* Al6Cd4O12S [I-43m, No. 217], hole carriers: HSE06+SOC (remark: The holes are so heavy that they may hop rather than move in bands, which the calculation assumes) thermoelectric power (TEP) at 300 K with doping of 1e+18 per cubic centimetre 844 μV/K, thermoelectric power (TEP) at 300 K with doping of 1e+19 per cubic centimetre 646 μV/K, thermoelectric power (TEP) at 300 K with doping of 1e+20 per cubic centimetre 447 μV/K, thermoelectric power (TEP) at 300 K with doping of 1e+21 per cubic centimetre 247 μV/K
* WYC2 [Pnma, No. 62], hole carriers: r2SCAN+SOC (remark: The undoped crystal's own electrons and holes change the coefficient by 10 μV/K or more up to 10²¹ per cm³ at 300 K, up to 10²¹ at 600 K and up to 10²¹ at 900 K, and the second set's often at heavier doping and lower temperature too. Those values, of which some even have their sign reversed, hang on the overlap, and on giving electrons and holes the same relaxation time. r2SCAN can close a real gap. HSE06 gives these bands no gap) thermoelectric power (TEP) at 300 K with doping of 1e+18 per cubic centimetre -1 μV/K, thermoelectric power (TEP) at 300 K with doping of 1e+19 per cubic centimetre -1 μV/K, thermoelectric power (TEP) at 300 K with doping of 1e+20 per cubic centimetre -1 μV/K, thermoelectric power (TEP) at 300 K with doping of 1e+21 per cubic centimetre -1 μV/K
* HfGeTe [P4/nmm, No. 129], hole carriers: r2SCAN+SOC (remark: The undoped crystal's own electrons and holes change the coefficient by 10 μV/K or more up to 10²¹ per cm³ at 300 K, up to 10²¹ at 600 K and up to 10²¹ at 900 K, and the second set's often at heavier doping and lower temperature too. Those values, of which some even have their sign reversed, hang on the overlap, and on giving electrons and holes the same relaxation time. r2SCAN can close a real gap. HSE06 gives these bands no gap) thermoelectric power (TEP) at 300 K with doping of 1e+18 per cubic centimetre -3 μV/K, thermoelectric power (TEP) at 300 K with doping of 1e+19 per cubic centimetre -3 μV/K, thermoelectric power (TEP) at 300 K with doping of 1e+21 per cubic centimetre -7 μV/K
* CdC4N2H4Cl2 [C2/m, No. 12], hole carriers: HSE06+SOC thermoelectric power (TEP) at 300 K with doping of 1e+18 per cubic centimetre 649 μV/K, thermoelectric power (TEP) at 300 K with doping of 1e+19 per cubic centimetre 452 μV/K, thermoelectric power (TEP) at 300 K with doping of 1e+20 per cubic centimetre 262 μV/K, thermoelectric power (TEP) at 300 K with doping of 1e+21 per cubic centimetre 100 μV/K
* ordered Mg0.2Zn0.8S [P3m1, No. 156], hole carriers: HSE06+SOC thermoelectric power (TEP) at 300 K with doping of 1e+18 per cubic centimetre 510 μV/K, thermoelectric power (TEP) at 300 K with doping of 1e+19 per cubic centimetre 317 μV/K, thermoelectric power (TEP) at 300 K with doping of 1e+20 per cubic centimetre 146 μV/K, thermoelectric power (TEP) at 300 K with doping of 1e+21 per cubic centimetre 54 μV/K
* AlCaBaF7 [P2/c, No. 13], negative charge carriers (e⁻): r2SCAN+SOC thermoelectric power (TEP) at 300 K with doping of 1e+18 per cubic centimetre -414 μV/K, thermoelectric power (TEP) at 300 K with doping of 1e+19 per cubic centimetre -222 μV/K, thermoelectric power (TEP) at 300 K with doping of 1e+20 per cubic centimetre -73 μV/K
* Ta4Sr5O15 [P-3c1, No. 165], negative charge carriers (e⁻): HSE06+SOC thermoelectric power (TEP) at 300 K with doping of 1e+18 per cubic centimetre -534 μV/K, thermoelectric power (TEP) at 300 K with doping of 1e+19 per cubic centimetre -336 μV/K, thermoelectric power (TEP) at 300 K with doping of 1e+20 per cubic centimetre -148 μV/K, thermoelectric power (TEP) at 300 K with doping of 1e+21 per cubic centimetre -78 μV/K
* Bi3SeS3 [P2_1/m, No. 11], hole carriers: r2SCAN+SOC (remark: The undoped crystal's own electrons and holes change the coefficient by 10 μV/K or more up to 10²¹ per cm³ at 300 K, up to 10²¹ at 600 K and up to 10²¹ at 900 K, and the second set's often at heavier doping and lower temperature too. Those values, of which some even have their sign reversed, hang on the overlap, and on giving electrons and holes the same relaxation time. r2SCAN can close a real gap. HSE06 gives these bands no gap) thermoelectric power (TEP) at 300 K with doping of 1e+18 per cubic centimetre -2 μV/K, thermoelectric power (TEP) at 300 K with doping of 1e+19 per cubic centimetre -2 μV/K
* ordered InTe0.5Se0.5 [P-6m2, No. 187], hole carriers: r2SCAN+SOC (remark: The undoped crystal's own electrons and holes change the coefficient by 10 μV/K or more up to 10¹⁸ per cm³ at 600 K and up to 10¹⁹ at 900 K, and the second set's often at heavier doping and lower temperature too. Those values, of which some even have their sign reversed, hang on the gap, and on giving electrons and holes the same relaxation time. r2SCAN usually makes a gap too narrow. HSE06 gives these bands a gap of 0.59 eV) thermoelectric power (TEP) at 300 K with doping of 1e+21 per cubic centimetre 11 μV/K
* Nb2Co2GaBi [I-42d], electrons: HSE06+SOC thermoelectric power (TEP) at 300 K with doping of 1e+18 per cubic centimetre -583 μV/K, thermoelectric power (TEP) at 300 K with doping of 1e+19 per cubic centimetre -387 μV/K, thermoelectric power (TEP) at 300 K with doping of 1e+20 per cubic centimetre -204 μV/K, thermoelectric power (TEP) at 300 K with doping of 1e+21 per cubic centimetre -61 μV/K
* ThB2O5 [C2/c, No. 15], negative charge carriers (e⁻): HSE06+SOC thermoelectric power (TEP) at 300 K with doping of 1e+21 per cubic centimetre -19 μV/K
* CsOH [Pnma, No. 62], negative charge carriers (e⁻): HSE06+SOC thermoelectric power (TEP) at 300 K with doping of 1e+18 per cubic centimetre -366 μV/K, thermoelectric power (TEP) at 300 K with doping of 1e+19 per cubic centimetre -180 μV/K, thermoelectric power (TEP) at 300 K with doping of 1e+20 per cubic centimetre -69 μV/K, thermoelectric power (TEP) at 300 K with doping of 1e+21 per cubic centimetre -34 μV/K
* Ba2SnS3F2 [Pnma], holes: r2SCAN+SOC thermoelectric power (TEP) at 300 K with doping of 1e+18 per cubic centimetre 606 μV/K, thermoelectric power (TEP) at 300 K with doping of 1e+19 per cubic centimetre 410 μV/K, thermoelectric power (TEP) at 300 K with doping of 1e+20 per cubic centimetre 227 μV/K, thermoelectric power (TEP) at 300 K with doping of 1e+21 per cubic centimetre 79 μV/K
* PtO [P4_2/mmc, No. 131], hole carriers: HSE06+SOC thermoelectric power (TEP) at 300 K with doping of 1e+18 per cubic centimetre 397 μV/K, thermoelectric power (TEP) at 300 K with doping of 1e+19 per cubic centimetre 209 μV/K, thermoelectric power (TEP) at 300 K with doping of 1e+20 per cubic centimetre 82 μV/K, thermoelectric power (TEP) at 300 K with doping of 1e+21 per cubic centimetre 54 μV/K
* Ca2InN [Cmcm], electrons: HSE06+SOC thermoelectric power (TEP) at 300 K with doping of 1e+21 per cubic centimetre 1 μV/K
* half-Heusler SnCoTa, hole carriers: HSE06+SOC thermoelectric power (TEP) at 300 K with doping of 1e+18 per cubic centimetre 664 μV/K, thermoelectric power (TEP) at 300 K with doping of 1e+19 per cubic centimetre 469 μV/K, thermoelectric power (TEP) at 300 K with doping of 1e+20 per cubic centimetre 293 μV/K, thermoelectric power (TEP) at 300 K with doping of 1e+21 per cubic centimetre 155 μV/K
* MgLa2GeO6 [R-3, No. 148], negative charge carriers (e⁻): HSE06+SOC thermoelectric power (TEP) at 300 K with doping of 1e+18 per cubic centimetre -577 μV/K, thermoelectric power (TEP) at 300 K with doping of 1e+19 per cubic centimetre -379 μV/K, thermoelectric power (TEP) at 300 K with doping of 1e+20 per cubic centimetre -189 μV/K, thermoelectric power (TEP) at 300 K with doping of 1e+21 per cubic centimetre -48 μV/K
* SnZnMgO4 [Imma, No. 74], hole carriers: HSE06+SOC thermoelectric power (TEP) at 300 K with doping of 1e+18 per cubic centimetre 718 μV/K, thermoelectric power (TEP) at 300 K with doping of 1e+19 per cubic centimetre 520 μV/K, thermoelectric power (TEP) at 300 K with doping of 1e+20 per cubic centimetre 325 μV/K, thermoelectric power (TEP) at 300 K with doping of 1e+21 per cubic centimetre 154 μV/K
* Ta3O6N [Cm], electrons: HSE06+SOC thermoelectric power (TEP) at 300 K with doping of 1e+21 per cubic centimetre -11 μV/K
* PtTaS5 [Cmcm, No. 63], negative charge carriers (e⁻): HSE06+SOC thermoelectric power (TEP) at 300 K with doping of 1e+21 per cubic centimetre -3 μV/K
* LaLiGe2 [Pnma, No. 62], negative charge carriers (e⁻): HSE06+SOC thermoelectric power (TEP) at 300 K with doping of 1e+18 per cubic centimetre 4 μV/K, thermoelectric power (TEP) at 300 K with doping of 1e+19 per cubic centimetre 4 μV/K, thermoelectric power (TEP) at 300 K with doping of 1e+20 per cubic centimetre 4 μV/K
* Zr2CuGe4 [Cmcm], holes: r2SCAN+SOC (remark: The undoped crystal's own electrons and holes change the coefficient by 10 μV/K or more up to 10²¹ per cm³ at 300 K, up to 10²¹ at 600 K and up to 10²¹ at 900 K, and the second set's often at heavier doping and lower temperature too. Those values hang on the overlap, and on giving electrons and holes the same relaxation time) thermoelectric power (TEP) at 300 K with doping of 1e+20 per cubic centimetre 6 μV/K
* orthorhombic W3Y2O12, negative charge carriers (e⁻): r2SCAN+SOC thermoelectric power (TEP) at 300 K with doping of 1e+21 per cubic centimetre -53 μV/K
* Ba5Nb2O11 [C2/c, No. 15], negative charge carriers (e⁻): r2SCAN+SOC thermoelectric power (TEP) at 300 K with doping of 1e+18 per cubic centimetre -606 μV/K, thermoelectric power (TEP) at 300 K with doping of 1e+19 per cubic centimetre -407 μV/K, thermoelectric power (TEP) at 300 K with doping of 1e+20 per cubic centimetre -211 μV/K, thermoelectric power (TEP) at 300 K with doping of 1e+21 per cubic centimetre -63 μV/K